Computed values

FeGe₂NaO₆ (C2/c), (001) face, film thickness 7.9 Å / PBEsol+DMFT (remark: not the ground state) / largest lasting moment of a d shell in the paramagnet: 4.772 μB / largest instantaneous moment of a d shell: 4.793 μB
MoS₈Ta₂W (Imm2), P(S) center (site 3 of 4), 1/16 substitution / r2SCAN+D3(BJ) / density of states within about 0.4 eV of the Fermi level: 0.318 states/eV per atom
Al₂As₃B₄PSb₂ (Cm) / DFT-PBEsol / bulk modulus: 99 GPa
IrO₄Rb₄ (C2/m) / DFT (r2SCAN) / largest spin moment on one atom: 1.361 μB
HgN₂ (C2/m) / DFT (r2SCAN) / lowest optical phonon at the zone centre (negative if imaginary): -56.08 cm⁻¹
Al₃CoNb₂, (10-10) thin film, about 13 Å thick, orientation given in the ordered crystal's axes, with titanium in place of the outermost aluminum / hybrid DFT (HSE06) / density of states within about 0.2 eV of the Fermi level: 0.341 states/eV per atom
Ca₂N₂Ni (I4/mmm), In(Ni) center, 1/6 substitution / GAM / largest spin moment on one atom: 0.937 μB
Cu₃Ni₈ (C2/m), Cu(Ni)⁰ center (next to 2 Cu and 10 Ni), 33-atom supercell / hybrid DFT (HSE06) / net spin moment of the cell: 18.6 μB / largest spin moment on one atom: 1.015 μB
Ga₂O₆Sr₃ (I4/mmm) / DFT (r2SCAN) / electron effective mass: 0.38 m_e
SiTaZr (P4/nmm), (100) face, film thickness 5.7 Å / DFT-PBEsol / surface energy: 2.64 J/m2
La7Ir2Te2 (Imm2) / mBEEF / density of states within about 0.4 eV of the Fermi level: 0.976 states/eV per atom
FrTe (Pbam), Sb substituting for Te, 1 in 16 / hybrid DFT (HSE06) / lattice constant a: 6.400 Å / lattice constant b: 12.12 Å / lattice constant c: 5.041 Å / mean distance from the doped site to its nearest neighbour: 2.770 Å / change in volume per atom: 0.063 %
Sc3O (P6322) / DFT-PBEsol (remark: without LO-TO splitting) / highest zone-center phonon: 363 cm-1
Nb₂O₁₁W₂ (R-3m), isolated sheet, 1L / PET-OMat-S+D3(BJ) (machine-learned potential) / cleavage energy: 0.41 J/m2
BGa₄NP₄ (Cm), (010) face, film thickness 7.2 Å / DFT (r2SCAN) / calculated smallest direct gap: 1.395 eV
Ag₃AuLa₃ (Imm2), (100) face, film thickness 7.4 Å / DFT-PBEsol / work function: 3.17 eV